Computed values

## bare Cu(111), reaction Co(CO)3(NO) → Co(CO)3* + NO* at a full inhibitor layer of aniline (bound by aniline → C6H6N* + ½ H2; 5.4 per nm²), less one molecule per cell,, 1.48 nm² cell, gas at 10 Pa
transition-state theory on rev-vdW-DF2//r2SCAN+rVV10 results
remark: not checked against measurements; from a constrained structure, not a true saddle; the top may be a constrained point on the way into the layer; with estimated vibrations
base-10 logarithm of the unimolecular rate constant from the adsorbed state in s⁻¹ at 250 °C: -4.0

## clean (100)-oriented TiN surface, reaction [C2H5S]* + Ru(EtCp)2 → EtCp* + [C2H5S]Ru(EtCp) (Ru(EtCp)2 = bis(ethylcyclopentadienyl)ruthenium) at a full inhibitor layer of ethanethiol (bound by EtSH → C2H5S* + ½ H2; 5.0 per nm²), simulation cell cross-section 1.78 nm²
optB88-vdW//r2SCAN+rVV10 results
remark: not checked against measurements; other bonds change too
ΔE_rxn (separated reactants → separated products): 3.52 eV

## adsorbate-free amorphous Al2O3, HfCl4 adsorbed on a full inhibitor layer of aniline (bound by aniline → C6H6N* + H*; 2.7 per nm²), less one molecule per cell,, simulation cell cross-section 1.11 nm²
transition-state theory on optB88-vdW//r2SCAN+rVV10 results
remark: not checked against measurements; one patch of a glass that a learned potential made; with estimated vibrations
Arrhenius parameter Ea of molecular desorption at 250 °C: 1.80 eV
log10 of the molecular desorption rate constant in s⁻¹ at 150 °C: -3.4
log10 of the molecular desorption rate constant in s⁻¹ at 250 °C: 0.7
log10 of the molecular desorption rate constant in s⁻¹ at 350 °C: 3.5

## bare W(110), reaction Ta(NtBu)(NMe2)3 → C10H26N4Ta* + H* (by C-H scission; Ta(NtBu)(NMe2)3 = (tert-butylimido)tris(dimethylamido)tantalum) at a full inhibitor layer of aniline (bound by aniline → C6H6N* + ½ H2; 2.7 per nm²), less one molecule per cell,, 1.48 nm² cell
r2SCAN+rVV10 results
remark: not checked against measurements
ETS − E(separated reactants): -0.49 eV
ΔETS, inhibited minus uninhibited surface, each at its best site: 3.54 eV
reaction energy with the products still adsorbed, referenced to the separated reactants: -1.58 eV

## amorphous MoO3 with 4.1 OH per nm² (a model of molybdenum's native oxide), carrying the product of O-H* + MoO2(acac)2 → O-MoO2(acac)* + Hacac, reaction MoO2(acac)* + H2 → MoHO2* + Hacac, 1.46 nm² surface unit cell, gas-phase pressure of 10 Pa
transition-state theory on rev-vdW-DF2//r2SCAN+rVV10 results
remark: not checked against measurements; from a constrained structure, not a true saddle; one patch of a glass that a learned potential made; the precursor's own reaction is doubtful; with estimated vibrations
log10 of the net turnover frequency in s⁻¹ at 150 °C, neglecting competing reactions: -16.0
log10 of the net turnover frequency in s⁻¹ at 250 °C, neglecting competing reactions: -11.4
log10 of the net turnover frequency in s⁻¹ at 350 °C, neglecting competing reactions: -8.4
log10 of the net turnover frequency in s⁻¹ at 450 °C, neglecting competing reactions: -6.3

## bare CoSi2(111), ending in a Si-Co-Si trilayer, reaction MoF6 → MoF5* + F*, 1.10 nm² cell, gas at 10 Pa
transition-state theory on r2SCAN+rVV10 results
remark: this method missed its lab check on sticking probabilities; a higher saddle may lie on the way; a lower path may exist; a structure isn't fully relaxed; includes a rearrangement of the surface; other bonds change too; the adsorbed molecule has a nearly broken bond; the product can fall back, so it assumes a further step that takes 1 s; the saddle covers only part of the step; the saddle may be that of another motion
log10 of the net turnover frequency in s⁻¹ at 150 °C, neglecting competing reactions: 3.3
log10 of the net turnover frequency in s⁻¹ at 250 °C, neglecting competing reactions: 2.6
log10 of the net turnover frequency in s⁻¹ at 350 °C, neglecting competing reactions: 2.1
log10 of the net turnover frequency in s⁻¹ at 450 °C, neglecting competing reactions: 1.7

## amorphous SiO2 with 4.1 OH per nm², TiBr4 adsorbed on a full inhibitor layer of (dimethylamino)trimethylsilane (bound by SiMe3(NMe2) + H* → SiC3H9* + C2H7N; 2.8 per nm²), 1.45 nm² cell, gas at 10 Pa
transition-state theory on optB88-vdW//r2SCAN+rVV10 results
remark: not checked against measurements; one patch of a glass that a learned potential made; the slab has a lower form; with estimated vibrations
log10 of the equilibrium site occupancy (fraction of sites) by the intact molecule at 400 °C, neglecting reactions: -8.9

## dimerized Si(100)-(2×1) slab bearing one NH2 per dimer along one side of the row and one H per dimer along the other, reaction N-H* + Hf(MeCp)2Me(OMe) → N-Hf(MeCp)2(OMe)* + CH4 (Hf(MeCp)2Me(OMe) = methoxo(methyl)bis(methylcyclopentadienyl)hafnium), simulation cell cross-section 1.18 nm²
ωB97M-V//r2SCAN+rVV10 results
remark: not checked against measurements
reaction energy with the products still adsorbed, referenced to the separated reactants: -1.76 eV
ΔE_rxn (separated reactants → separated products): -1.63 eV
reaction energy for desorption of the gaseous product: 0.13 eV

## amorphous WO3 with 4.1 × 10¹⁴ OH/cm² (model of W native oxide), reaction [C4H9O3P]H* + HfCl4 → [C4H9O3P]HfCl3* + HCl at a full inhibitor layer of butylphosphonic acid (bound by BuPO3H2 + OH* → PC4H10O3* + H2O; 1.4 per nm²), simulation cell cross-section 1.46 nm²
r2SCAN+rVV10 results
remark: not checked against measurements; an unconfirmed saddle; one patch of a glass that a learned potential made
ETS − E(separated reactants): -0.72 eV
activation barrier relative to the adsorbed state: 0.49 eV

## bare Mo(110), reaction C8H17S* → C8H16 + SH* at a full inhibitor layer of 1-octanethiol (bound by OctSH → C8H17S* + ½ H2; 5.9 per nm²), 1.54 nm² cell
r2SCAN+rVV10 results
length of the new H-S bond in the product: 1.39 angstrom

## bare ruthenium(0001), reaction [C9H15N2]* + HfCl4 → Cl* + [C9H15N2]HfCl3* at a full inhibitor layer of 1,3-diisopropylimidazol-2-ylidene (bound by IiPr → C9H15N2* + ½ H2; 1.9 per nm²), 1.57 nm² surface unit cell, gas-phase pressure of 10 Pa
transition-state theory on r2SCAN+rVV10 results
remark: not checked against measurements; with estimated vibrations
log10 of the first-order pre-exponential factor for reaction of the adsorbed species in s⁻¹ at 250 °C: 12.0
base-10 logarithm of the unimolecular rate constant from the adsorbed state in s⁻¹ at 250 °C: -5.8

## disordered RuO2 layer on Ru(0001), with 3.8 OH per nm² (a model of ruthenium's native oxide), reaction [C5H7O2]* + Ru(EtCp)2 → EtCp* + [C5H7O2]Ru(EtCp)* (Ru(EtCp)2 = bis(ethylcyclopentadienyl)ruthenium) at a full inhibitor layer of acetylacetone (enol) (bound by Hacac + OH* → C5H7O2* + H2O; 2.5 per nm²), less one molecule per cell,, 1.57 nm² surface unit cell, gas-phase pressure of 10 Pa
transition-state theory on optB88-vdW//r2SCAN+rVV10 results
remark: not checked against measurements; from a constrained structure, not a true saddle; its electronic state is in doubt; one patch of a glass that a learned potential made; the final products' energy is unknown; with estimated vibrations
log10 of the net turnover frequency in s⁻¹ at 150 °C, neglecting competing reactions: -29.8
log10 of the net turnover frequency in s⁻¹ at 250 °C, neglecting competing reactions: -22.1
log10 of the net turnover frequency in s⁻¹ at 350 °C, neglecting competing reactions: -18.5

## a-Si3N4 slab terminated by NH2 (4.3 nm⁻²) and NH (4.3 nm⁻²), reaction [C6H5O]* + HfCl4 → Cl* + [C6H5O]HfCl3 at a full inhibitor layer of phenol (bound by phenol → C6H5O* + H*; 1.7 per nm²), less one molecule per cell,, simulation cell cross-section 1.16 nm²
HSE06-D3(BJ)//r2SCAN+rVV10 results
remark: not checked against measurements; an unconfirmed saddle; its edge-sharing tetrahedra may be unusually reactive; one patch of a glass that a learned potential made; the slab has a lower form
ETS − E(separated reactants): 0.11 eV
activation barrier relative to the adsorbed state: 2.35 eV

## amorphous HfO2 with 6.7 F per nm², MoCl5 adsorbed on a full inhibitor layer of butanethiol (bound by BuSH + F* → C4H9S* + HF; 4.2 per nm²), less one molecule per cell,, 1.19 nm² cell, gas at 10 Pa
transition-state theory on optB88-vdW//r2SCAN+rVV10 results
remark: not checked against measurements; one patch of a glass that a learned potential made; the slab has a lower form; with estimated vibrations
log10 of the equilibrium site occupancy (fraction of sites) by the intact molecule at 400 °C, neglecting reactions: -6.2

## NiSi(010) without adsorbates, in the Pnma convention that takes b as the shortest axis, reaction C5H14NSi* → CH2* + C4H12NSi* at a full inhibitor layer of (dimethylamino)trimethylsilane (bound by SiMe3(NMe2) → SiC5H14N* + ½ H2; 0.9 per nm²), simulation cell cross-section 1.13 nm²
rev-vdW-DF2//r2SCAN+rVV10 results
remark: r2SCAN+rVV10 missed its lab check on layers' densities and losses; the products may lie far above their lowest places; the slab has a lower form
energy change of reaction, with the products still adsorbed: 0.98 eV

## H-terminated Si0.5Ge0.5(100)-(2×1) (one H per dimer atom), reaction MoCl5 → MoCl5* (in which the surface's Si-Ge bond parts), 1.22 nm² surface unit cell, gas-phase pressure of 10 Pa
transition-state theory on HSE06-D3(BJ)//r2SCAN+rVV10 results
remark: r2SCAN+rVV10 missed its lab check on sticking probabilities; a structure isn't fully relaxed; one random arrangement of the alloy; other bonds change too; the product can fall back, so it assumes a further step that takes 1 s; with estimated vibrations
log10 of the net turnover frequency in s⁻¹ at 150 °C, neglecting competing reactions: -2.2
log10 of the net turnover frequency in s⁻¹ at 250 °C, neglecting competing reactions: -4.3
log10 of the net turnover frequency in s⁻¹ at 350 °C, neglecting competing reactions: -5.7
log10 of the net turnover frequency in s⁻¹ at 450 °C, neglecting competing reactions: -6.8

## hydroxylated hexagonal La2O3(0001), with 10.0 OH per nm², MoCl5 adsorbed on a full inhibitor layer of aniline (bound by aniline + OH* → C6H6N* + H2O; 3.3 per nm²), 1.20 nm² cell
transition-state theory on r2SCAN+rVV10 results
remark: not checked against measurements; the adsorbed precursor is ionized, so this holds only at about one per cell; the slab has a lower form; the surface has many forms, and lower ones may exist; with estimated vibrations
Arrhenius parameter Ea of molecular desorption at 400 °C: 0.92 eV
log10 of the pre-exponential for desorption of the adsorbed molecule without reaction, in s⁻¹, at 400 °C: 16.5
log10 of the molecular desorption rate constant in s⁻¹ at 250 °C: 7.7
log10 of the molecular desorption rate constant in s⁻¹ at 400 °C: 9.7
log10 of the molecular desorption rate constant in s⁻¹ at 550 °C: 10.9

## pristine C54-TiSi2(001), reaction Hf(NMe2)4 → C8H23HfN4* + H* (by C-H scission; Hf(NMe2)4 = tetrakis(dimethylamido)hafnium) at a full inhibitor layer of butanethiol (bound by BuSH → C4H9S* + H*; 5.1 per nm²), less one molecule per cell,, 1.57 nm² surface unit cell, gas-phase pressure of 10 Pa
transition-state theory on optB88-vdW//r2SCAN+rVV10 results
remark: not checked against measurements; an unconfirmed saddle; the slab has a lower form; with estimated vibrations
base-10 logarithm of the unimolecular rate constant from the adsorbed state in s⁻¹ at 250 °C: -11.7

## a-TiO2:OH (4.1 per nm²) with O-Ru(dmpd)* from the O-H* + Ru(dmpd)2 → O-Ru(dmpd)* + Hdmpd step, reaction Ru(dmpd)* + H2 → RuH(dmpd)* + H* (with that H on an atom that held the fragment), simulation cell cross-section 1.46 nm²
r2SCAN+rVV10 results
remark: one patch of a glass that a learned potential made; the precursor's own reaction is doubtful
length of the new H-O bond in the product: 0.96 angstrom
length of the new Ru-H bond in the product: 1.63 angstrom